Simulation summary

[DFT (r2SCAN)] Mo₃Si₄ (I4/mmm), (103) surface: work function φ = 4.90 eV
[r2SCAN+rVV10] ScGa (Cmcm), (010) surface: surface energy = 1.15 J m-2
[DFT (r2SCAN)] B8 aluminium phosphide, N interstitial defect (Nᵢ): binding energy of a single interstitial N atom = -0.15 eV, volume change on inserting one N atom = 8.9 Å3, ΔM_tot of the cell on adding one N atom = 0.00 μB
[DFT (r2SCAN)] PbNi2F9 (P321): mean atomic volume = 12.7 Å^3/atom
[DFT (r2SCAN)] Ca₂CdP₂ (Cmc2₁), (001) surface (remark: may be polar): surface energy = 0.84 J m-2
[r2SCAN+rVV10] Ga₃AsTeSe₂ (Cm): formation energy from the elements = -0.51 eV/atom
[DFT (r2SCAN)] Ba₂ThS₆ (P4₂/nmc): surface energy weighted by Wulff facet area fractions = 0.365 J m-2, Wulff area fraction of the main facet family = 51 %, particle flatness (Wulff model) = 1.82, elongation of the Wulff shape = 1, sphericity Ψ of the equilibrium particle shape = 0.81, formation energy of a 5 nm nanoparticle = -1.834 eV/atom
[DFT (r2SCAN)] Cu₁₅Sn₄ (I4̄3d), (110) surface (remark: perhaps lowered by a distortion): surface energy = 1.19 J m-2